Calculated properties

r²SCAN+U predicts that TlNp2Br8 [P-1] has a Bader partial charge averaged over Tl sites of 0.77 e, a Bader partial charge averaged over Np sites of 2.12 e and a Bader partial charge averaged over Br sites of -0.63 e.

r2SCAN meta-GGA predicts that Hf2Ni2Ag [P4/mbm] has a Bader partial charge averaged over Hf sites of 1.59 e, a Bader partial charge averaged over Ni sites of -1.23 e and a Bader partial charge averaged over Ag sites of -0.73 e.

r2SCAN meta-GGA gives V2Mn21C6 [P1] a Bader partial charge averaged over V sites of 0.86 e, a Bader partial charge averaged over Mn sites of 0.35 e and a Bader partial charge averaged over C sites of -1.52 e.

r2SCAN meta-GGA predicts that NiRh5Al4 [P4/mmm] has a Bader partial charge averaged over Ni sites of 0.25 e, a Bader partial charge averaged over Rh sites of -1.72 e and a Bader partial charge averaged over Al sites of 2.09 e.

r²SCAN+rVV10 gives CH4BaN6O4 [P-1] a Bader partial charge averaged over Ba sites of 1.70 e, a Bader partial charge averaged over C sites of 1.49 e, a Bader partial charge averaged over O sites of -0.94 e, a Bader partial charge averaged over N sites of -0.32 e and a Bader partial charge averaged over H sites of 0.62 e.

r²SCAN+rVV10 predicts that La3AgN [Pnma] has a Bader partial charge averaged over La sites of 1.25 e, a Bader partial charge averaged over Ag sites of -1.92 e and a Bader partial charge averaged over N sites of -1.84 e.

r2SCAN meta-GGA gives GdMgZn2 [Fm-3m] a Bader partial charge averaged over Gd sites of 1.26 e, a Bader partial charge averaged over Mg sites of 1.50 e and a Bader partial charge averaged over Zn sites of -1.38 e.

r2SCAN meta-GGA gives YCo2Sb2 [P4/nmm] a Bader partial charge averaged over Y sites of 1.72 e, a Bader partial charge averaged over Co sites of -0.47 e and a Bader partial charge averaged over Sb sites of -0.39 e.

r²SCAN+rVV10 predicts that K8O3I2 [C2/m] has a Bader partial charge averaged over K sites of 0.78 e, a Bader partial charge averaged over O sites of -1.51 e and a Bader partial charge averaged over I sites of -0.85 e.

r2SCAN meta-GGA gives YScMgIn [F-43m] a Bader partial charge averaged over Y sites of 1.23 e, a Bader partial charge averaged over Sc sites of 1.19 e, a Bader partial charge averaged over Mg sites of 0.25 e and a Bader partial charge averaged over In sites of -2.66 e.

r2SCAN meta-GGA predicts that ScPt2 [C2/m] has a Bader partial charge averaged over Sc sites of 1.69 e and a Bader partial charge averaged over Pt sites of -0.84 e.

r2SCAN meta-GGA predicts that Cs2RuO2F4 [C2/m] has a Bader partial charge averaged over Cs sites of 0.94 e, a Bader partial charge averaged over Ru sites of 2.39 e, a Bader partial charge averaged over O sites of -0.73 e and a Bader partial charge averaged over F sites of -0.70 e.

r2SCAN meta-GGA predicts that La6Mg5Ga [Cmmm] has a Bader partial charge averaged over La sites of 0.74 e, a Bader partial charge averaged over Mg sites of -0.55 e and a Bader partial charge averaged over Ga sites of -1.72 e.

r²SCAN+rVV10 gives Y7SbAs5 [Cmcm] a Bader partial charge averaged over Y sites of 1.65 e, a Bader partial charge averaged over Sb sites of -1.95 e and a Bader partial charge averaged over As sites of -1.92 e.

r²SCAN+U gives MgCr2(PO4)2 [P-1] a Bader partial charge averaged over Mg sites of 1.79 e, a Bader partial charge averaged over Cr sites of 1.51 e, a Bader partial charge averaged over P sites of 3.88 e and a Bader partial charge averaged over O sites of -1.57 e.

r²SCAN+U predicts that SrPaMo2O8 [I-4] has a Bader partial charge averaged over Sr sites of 1.64 e, a Bader partial charge averaged over Pa sites of 3.01 e, a Bader partial charge averaged over Mo sites of 2.45 e and a Bader partial charge averaged over O sites of -1.19 e.